Simulation summary

## RbKMn2F6 (Fm-3m)
r2SCAN+U results
magnetization M: 0.00 μB per atom

## BaSiH₃ (C2/m)
hybrid DFT (HSE06) results
magnetization M: 0.00 μB per atom

## CaBe2Ge2-type Pt₂BaAs₂
DFT (r2SCAN) results
magnetization M: 0.00 μB per atom

## OsRuMn₆ (R3̄m)
DFT (r2SCAN) results
magnetization M: 1.02 μB per atom

## AuCs₂I (R3̄m)
hybrid DFT (HSE06) results
magnetization M: 0.00 μB per atom

## PtTbSi (Pnma)
DFT-PBE results
remark: 4f moments left out
magnetization M: 0.00 μB per atom

## GdWRu2 (Fm-3m)
DFT (r2SCAN) results
magnetization M: 1.56 μB per atom

## SnBr3 (R-3)
r2SCAN+rVV10 results
magnetization M: 0.00 μB per atom